Calculated properties

monoclinic Sc₂AsSb (space group C2/m, no. 12) / HSE06 / volume 22.7 Å³/atom
Sc6ZrS8 (space group Fm-3m), neutral N interstitial, 30-atom cell, from the pure elements / LDA (remark: doubtful: it includes the strain energy of another functional's geometry) / formation energy 0.69 eV
hexagonal ZrCrGe(101̄0) surface (space group P6̄2m, no. 189), 11.7 Å film / PET-OMat-S (machine-learned potential) / surface energy 2.00 J/m2
orthorhombic MgCdZn₃Te₅(100) surface (space group Imm2, no. 44), 8.8 Å film / HSE06 / ionization potential 5.82 eV
monoclinic Sc₃Cu₆Ga₅ (space group C2/m, no. 12), neutral scandium vacancy (12-fold site), 28-atom cell, from the pure elements / r²SCAN+SOC (remark: doubtful: it includes the strain energy of another functional's geometry) / formation energy 2.90 eV
orthorhombic Co₅NiGe₂Si₄ (space group Pmm2, no. 25) / PBEsol / density of states within about 0.4 eV of the Fermi level 0.607 states/eV per atom / spin polarisation near the Fermi level -8.94 % / largest spin moment on one atom 0.440 μB
rhombohedral Al₆C₃N₂ (space group R3̄m, no. 166), sulfur on the carbon site (6-fold site), 1 in 12 / mBEEF (remark: doubtful) / net spin moment of the cell 0.446 μB / largest spin moment on one atom 0.013 μB
orthorhombic Sc₃Si(001) surface (space group Pnma, no. 62), 8.4 Å film / r2SCAN / mean distance to the nearest neighbour 2.745 Å / distance between the film's outermost nuclei 7.210 Å / shortest distance between two atoms 2.686 Å
MoRu10Co (space group R-3), Ir substituting for Co, 1 in 4 / vdW-DF-cx / density of states within about 0.4 eV of the Fermi level 1.105 states/eV per atom
tetragonal ZrTi₃Ge₂ (space group I4mm, no. 107) / HSEsol / density of states within about 0.2 eV of the Fermi level 0.750 states/eV per atom
monoclinic MgIn₂(010) surface (space group Cm, no. 8), 8.4 Å film / HSE06 / computed band gap 0.00 eV
rhombohedral Mg₃Zr₂ (space group R3̄m, no. 166), hafnium on the zirconium site, 1 in 14 / HSE06 / density of states within about 0.4 eV of the Fermi level 0.516 states/eV per atom
monoclinic Ge₅Si₂C (space group Pm, no. 6), antimony on the germanium site (site 3 of 5), 1 in 20 / BEEF-vdW / density of states within about 0.4 eV of the Fermi level 0.119 states/eV per atom
CaZr2Pd9 (space group P4/mmm), neutral Zr vacancy, 24-atom cell, from the pure elements / r2SCAN / formation energy 5.14 eV
monoclinic InGaPSb(010) surface (space group Cm, no. 8), 6.3 Å film / r2SCAN / electron affinity 4.62 eV
monoclinic Cs₂TlAs (space group P2₁/m, no. 11) / PET-OMat-S (machine-learned potential) / volume 44.6 Å³/atom
trigonal Sc₃GeS₂ (space group P3̄m1, no. 164) / WC / density of states within about 0.4 eV of the Fermi level 0.443 states/eV per atom
trigonal BaLa₂Cu (space group P3̄m1, no. 164) / AM05 / density of states within about 0.4 eV of the Fermi level 1.687 states/eV per atom
orthorhombic In₅P₂AsSb₂(100) surface (space group Imm2, no. 44), 8.7 Å film / HISS / computed smallest direct gap 1.791 eV
cubic LiPtSn (space group F4̄3m, no. 216) / r²SCAN+rVV10 / volume 19.2 Å³/atom
La3MnGaSe7 (space group P63), P substituting for Se (site 2 of 3), 1 in 28 / r2SCAN (remark: not the ground state) / substitution energy 2.42 eV
tetragonal BaGa (space group I4/mmm, no. 139) / r2SCAN / lattice constant a 7.468 Å / lattice constant c 9.216 Å
Sn3Ge3S4Se8, sheet / LDA / ionization potential 6.00 eV
orthorhombic W₃MoSe₆Te₂ (space group Imm2, no. 44) / r²SCAN+rVV10 / lattice constant a 3.358 Å / lattice constant b 27.11 Å / lattice constant c 5.806 Å
tetragonal TaPdZn₂ (space group P4/mmm, no. 123), neutral palladium vacancy, 32-atom cell, from the pure elements / HSE06 (remark: doubtful: it includes the strain energy of another functional's geometry) / formation energy 1.60 eV
cubic SrAuBi(110) surface (space group F4̄3m, no. 216), 5.0 Å film / LDA / computed smallest direct gap 0.309 eV
rhombohedral Ga₃B₂NP₄ (space group R3m, no. 160) / r²SCAN+SOC (remark: doubtful: it includes the strain energy of another functional's geometry) / formation energy -0.25 eV/atom
monoclinic LaTl₅Te₄(010) surface (space group C2/m, no. 12), 4.6 Å film / HSE06 / ionization potential 5.04 eV
orthorhombic HfNb₂P(010) surface (space group Cmcm, no. 63), 14.7 Å film / PBEsol / surface energy 2.49 J/m2
orthorhombic Hf₄TiC₂N₃(001) surface (space group Immm, no. 71), 7.9 Å film / r2SCAN / mean distance to the nearest neighbour 2.184 Å / distance between the film's outermost nuclei 6.253 Å / shortest distance between two atoms 2.150 Å
SnGe2Si7 (space group Imm2), Ga substituting for Si (site 4 of 7), 1 in 35 / r2SCAN (remark: doubtful) / substitution energy 0.24 eV
orthorhombic Sc₄CSeS₂ (space group Cmmm, no. 65) / PET-MAD-S 1.6 (machine-learned potential) / bulk modulus 99 GPa